DFT results

K2TeSe2 (space group Cmc21) / r²SCAN+rVV10, with faces that a learned potential relaxed and DFT didn't / formation energy of a 5 nm particle, from slabs that a learned potential relaxed and DFT didn't -0.905 eV per atom
Na2Au (space group No. 140) / DFT-r2SCAN / formation energy -0.29 eV per atom
DyPd5Ga (space group No. 123) / DFT-r2SCAN / density 10.83 g/cm³ / energy above competing phases 52 meV/atom / states at Fermi level 0.29 per eV per atom
Sr2CaIrO6 (space group No. 14) / DFT-r2SCAN / volume 13.8 Å³ per atom